DFT results

aluminum antimonide (F-43m, no. 216), lattice Al atom given an initial recoil energy, PKA bonded to 4 Sb, 144-atom supercell, 0 K, recoil along [1 1 0.17], 28° from the direction to a bonded neighbor, impact parameter 0.5 Å relative to the Al atom 4.3 Å ahead | r²SCAN molecular dynamics (remark: not checked against measurements; from the kinematics of one head-on collision with a free atom) | lowest Xe ion impact energy that can deliver the threshold recoil for any residual damage 26.5 eV | minimum incident electron energy to transfer the threshold displacement energy (any surviving defect) 160 keV
ZrCl4(ads) on clean Cu(110), molecular adsorption, coverage 0.93 nm⁻² | vdW-DF2 | shortest bond from adsorbate Zr to surface Cu 2.88 Å
amorphous Ga-Zn oxide (Ga:Zn = 2:1), O atom (bonded to 3 Ga at 1.82 to 2.03 Å), defect-free, quenched sample 3 | LAK on r²SCAN geometries (remark: such values missed their lab check; a learned potential made the glass; the sign means little, as η is near 1) | nuclear quadrupole coupling constant C_Q of ¹⁷O 3.47 MHz
amorphous oxide of In and Ga in the atomic ratio 2:1, O atom (bonded to 3 In and 1 Ga at 1.89 to 2.32 Å), pristine, quenched model 3 | r²SCAN with semicore states (remark: such values missed their lab check; a learned potential made the glass) | nuclear quadrupole coupling constant C_Q of ¹⁷O 2.53 MHz
Ir(acac)(CO)2 adsorbed on Ir(111) precovered with 23.0 B per nm², 1.61 nm² cell, acac: acetylacetonate | rev-vdW-DF2 (remark: this method missed its lab check on clean surfaces; the layer has a lower arrangement that the search missed; the search may have missed a lower arrangement of the layer) | E_ad (negative = bound) -2.64 eV
amorphous 1:4:1 indium-gallium-zinc oxide, O atom (bonded to 2 In, 1 Ga and 1 Zn; 3.79 Å from the defect) at an O vacancy (charge 0; the missing O was bonded to 2 Ga; nearest metals Ga at 1.7 Å, Ga at 1.7 Å, Zn at 2.7 Å, Ga at 2.9 Å and Zn at 3.1 Å) | r2SCAN (remark: such values missed their lab check; a learned potential made the glass) | nuclear quadrupole coupling constant C_Q of ¹⁷O -2.40 MHz | η (EFG) 0.62
zb-ZnO:Li,Ga with Li on 16.7% and Ga on 16.7% of cation sites, zero stress, one Zn32Li8Ga8O48 special quasirandom structure (SQS) | r²SCAN+rVV10 | cell volume normalized per cation site 22.74 Å³
α-Al2O3 (R-3c), Ga on Al's site next to Zn on Al's site, charge +1, spin 1, about C1 symmetry, nucleus: Zn with 6 O at 1.92 to 2.23 Å, part of the defect, 2.23 Å from the atom with the most spin | HSE06 (remark: HSE06, which gave the structure, may spread the hole too far) | ⁶⁷Zn quadrupolar coupling constant C_Q -15.2 MHz | quadrupole asymmetry parameter 0.61 | spin density integrated over the atom's Voronoi cell 0.150 electrons | site-projected net spin of s character (PAW sphere) -0.028 electrons | PAW-sphere p spin population of the atom -0.032 electrons | d-projected spin magnetization within the atom's PAW sphere 0.210 electrons
Ga dangling bond (backed by two As and one O) with Ge in place of the Ga near the interface of Al2O3 on cation-terminated In0.5Ga0.5As(001), depth 0.3 Å in In0.5Ga0.5As from interface 2, between its lower cation-terminated (001) face and Al2O3 | HISS (remark: one site in one model; the defect moves or rebonds away from this site; the same calculation in HSE06 missed its lab check) | E(+2/+1) − E_V, with E_V of In0.5Ga0.5As 0.21 eV | E(+1/0) − E_V, with E_V of In0.5Ga0.5As 0.27 eV
nitrided SiO2 on the polar faces of 4H-SiC, O atom (bonded to 2 Si at 1.62 to 1.68 Å with an angle of 118°; 3.1 Å from the defect's centre; 4.0 Å into the amorphous SiO2 from the interface at the Si face (0001) of 4H-SiC) at interstitial H (charge +1; 1.4 Å into the amorphous SiO2 from the interface at the Si face (0001) of 4H-SiC) in a stack | r²SCAN ΔSCF on HSE06 geometries (remark: atoms' shifts narrowly missed their lab check; one small model of the interface) | O 1s chemical shift from the average binding energy in the bulk-like region of the amorphous SiO2 in the absence of the defect 0.76 eV
missing N atom near the interface of amorphous Al2O3 with amorphous Si3N4, a-Si3N4 side, 4.1 Å from interface 2, site with 2 Si nearest neighbors | HISS (remark: one site in one model; a metastable level in HSE06; its rebonding leaves an atom further out short of a bond; not converged with the cell's size; the same calculation in HSE06 missed its lab check) | E_t − E_v (+3/+2), a-Si3N4 1.10 eV
Si3Ge (P-4m2) with a substitutional In concentration of 1.9×10²⁰/cm³ (0.521% of Si lattice sites), chemically ordered alloy, supercell of neutral dopants, mm2 dopant site with 2 Si and 2 Ge nearest neighbors, lattice constants from undoped r2SCAN, SOC not included | LAK on r²SCAN geometries (remark: the same calculation in HSE06 missed its lab check; another form is close in energy, and other methods may prefer it) | c-axis optical mass m*_opt (undoped host, rigid bands, same hole concentration) 0.326 m_e | optical (conductivity) effective mass of holes normal to the c axis (undoped host, RBA, same carrier density) 0.330 m_e
amorphous 5:1:6 indium-gallium-zinc oxide, In atom (with a share of the trapped electrons; neighbours O at 2.11, 2.16, 2.22, 2.34 and 2.42 Å; nearest metal In at 2.90 Å; 2.87 Å from the defect) at interstitial H (charge -1; as a hydroxyl; nearest metals Zn at 2.3 Å, Zn at 2.4 Å, Zn at 2.5 Å, In at 2.9 Å and Zn at 2.9 Å) | HSE06 on r²SCAN geometries (remark: such values missed their lab check, which had only other elements; a learned potential made the glass; it may ionize in a larger cell; metals trap two of the electrons, and in HSE06 such forms are almost never as stable as charge +1; includes a lasting rearrangement of the glass) | C_Q (e²qQ/h) of ¹¹⁵In 196 MHz | η (EFG) 0.69
low-cristobalite SiO2 (101) facet terminated by single silanols at 4.9/nm², C atom (in C2H6GaN; bonded to 3 H and N; one of 2 alike) of the adsorbed product of the step O-Ga(NMe2)2* + H → O-Ga(NMe2)* + HNMe2 (earlier: Ga(NMe2)3 monomer binds at O-H and loses NMe2 as HNMe2), adsorption density 0.61 nm⁻² | r²SCAN+rVV10 (remark: the product may have lower forms) | shortest C-H bond distance 1.09 Å | longest C–H bond 1.10 Å | internuclear distance of the carbon-nitrogen bond 1.46 Å | height relative to the topmost heavy atom of the surface before adsorption 1.7 Å
the transition state of the gas-phase protolysis In(CH3)3 + CH3SH → In(CH3S)(CH3)2 + CH4, singlet path | ωB97X-D3(BJ) | distance between the H and C atoms of the bond being made 1.54 Å | MBO of the forming H–C bond 0.31
monoclinic HfO2 (P21/c), La on Hf's site next to Zr on Hf's site, charge -1 | r2SCAN (remark: such values missed their lab check, which had only other elements; the frozen core may make Hf's shifts 10 to 20% too large) | initial-state Hf 4f core-level binding energy shift relative to the pristine crystal for an atom 2.8 Å from the defect center -0.28 eV | initial-state Hf 4f core-level binding energy shift relative to the pristine crystal for an atom 3.2 Å from the defect center -0.33 eV
antiferrodistortive strontium titanate, Ti-site Tc, charge +2, spin 1/2, about C1 symmetry, nucleus: O with 1 Tc at 1.97 Å, 1 Ti at 1.98 Å and 2 Sr at 2.71 to 2.75 Å, 1.97 Å from the atom with the most spin | HSE06 (remark: some of the distortion may be the host's own) | ¹⁷O principal hyperfine coupling constant (smallest in magnitude) 6.36 MHz | ¹⁷O principal hyperfine coupling constant (middle by magnitude) 6.64 MHz | principal component of A(¹⁷O) with the largest absolute value -21.2 MHz | core spin-polarisation contribution to A_iso(¹⁷O) 6.88 MHz
4H-silicon carbide, defect pair of an interstitial F atom and Si-site Mg, Si_h site, net magnetic moment 1 μB when the charge is -2 and 0 μB when it is -3 | HSE06 + one-dimensional multiphonon theory (remark: one charge is never the lowest (negative U); the pair isn't bound at some charges; such values missed their lab check badly, and real capture can be far faster) | electron trapping cross-section at 300 K, direct multiphonon mechanism, trap charge -2 before capture 1.5e-20 cm² | electron trapping cross-section at 150 K, direct multiphonon mechanism, trap charge -2 before capture 1.1e-21 cm² | electron trapping cross-section at 450 K, direct multiphonon mechanism, trap charge -2 before capture 5e-20 cm² | direct multiphonon electron capture coefficient at 300 K for the defect in charge state -2 2.9e-13 cm³/s | activation energy of the electron capture cross-section near 300 K, charge state -2 0.09 eV
pristine Pt(111), ordered monolayer of the phosphonic acid C7H9O3P (R-PO(OH)2 → RPO3H* + ½ H2, R = benzyl), packing density 5 molecules/nm², 2 per supercell | r²SCAN+rVV10 on rev-vdW-DF2 geometries (remark: this kind of calculation missed its lab check; such changes were mostly too negative) | coating-induced work function change -1.87 eV
gas-phase reaction Hf(CH3O)(NH2)3 + NH3 → Hf(NH2)4 + CH3OH | transition-state theory with Eckart tunneling on PW6B95-D3(BJ)//ωB97X-D3(BJ) (remark: the same calculation in ωB97M-V missed its lab check on rates) | log₁₀ of the rate coefficient in cm³ molecule⁻¹ s⁻¹ at 100 °C in the high-pressure limit -20.6 | log₁₀ of the rate coefficient in cm³ molecule⁻¹ s⁻¹ at 200 °C in the high-pressure limit -19.0 | log₁₀ of the rate coefficient in cm³ molecule⁻¹ s⁻¹ at 300 °C in the high-pressure limit -18.0 | log₁₀ of the rate coefficient in cm³ molecule⁻¹ s⁻¹ at 400 °C in the high-pressure limit -17.2
freestanding (001)-oriented monoclinic Hf0.5Zr0.5O2 (P21/c) thin film with a thickness of 6 cation layers, Hf and Zr in alternate planes, 2×1 cell, bare, doped with 1 Si for Hf per 53 Å² cell, dopants in the middle layers | LDA on r²SCAN+rVV10 geometries (remark: not checked against measurements) | energy of solution of silicon from α-cristobalite, releasing monoclinic HfO2 1.250 eV per Si
clean (100) surface of MgO, surface Mg atom (bonded to 5 O, and to C of the adsorbate; 0.2 Å above the adsorbate-free surface's top heavy atom) beside intact adsorbed hexafluorobutadiene, adsorption density 0.71 nm⁻² | PBEsol ΔSCF on r²SCAN+rVV10 geometries (remark: its lab check passed, but had no case like this; its calibration, in a metal, may not carry over; at best metastable, as a reacted form is lower) | Mg 2p3/2 core ionization energy (relative to the vacuum level of the surface with no adsorbate, calibrated using one experimental peak) 53.71 eV
molybdenum disilicide (I4/mmm, no. 139), isolated [110] wire in vacuum, 2 nm in diameter,, 106 atoms/cell, cell formula Mo36Si70, 300 K, I ∥ wire axis | RPBE on rescaled r²SCAN geometries (remark: not checked against measurements; functionals differ widely on its moments; its moments gain little, and may vanish with more k-points; the k-mesh may miscount a channel) | ballistic quantum conductance at ΔE_F = -0.2 eV 7.97 G₀ | ballistic quantum conductance at ΔE_F = -0.1 eV 8.60 G₀ | ballistic quantum conductance at ΔE_F = +0.1 eV 11.6 G₀ | ballistic quantum conductance at ΔE_F = +0.2 eV 10.6 G₀
tantalum disilicide (P6222, no. 180), interstitial Cl atom, energetically most favorable site, Cl supplied by HCl precursor, H2 given off | r²SCAN+rVV10 on rescaled r²SCAN geometries (remark: not checked against measurements) | solution energy E_sol excluding zero-point energy 7.50 eV | energy of dissolution (r2SCAN ZPVE included) 7.50 eV